DFT results

| compound | space group | method | largest atomic moment [μB] | magnetisation [T] | size of the spin polarisation at Fermi level [%] | lead of parallel spins over the best other order [meV per magnetic atom] |
|---|---|---|---|---|---|---|
| ScTiGa | P6$_{3}$/mmc | PBE | 0.97 | 0.00 | 0.0 | -5 |